Calculated properties

Within MS2, wurtzite GeSi (remark: doubtful: it includes the strain energy of another functional's geometry) is found to have an energy difference ΔE with respect to the Cm phase of 17.03 meV atom⁻¹.

GaInSeTe in R3m (+1% biaxial strain in the (0001) plane) was studied in PET-OMAD-S+D3(BJ) (machine-learned potential), where its cell volume per atom equals 27.7 Å3/atom.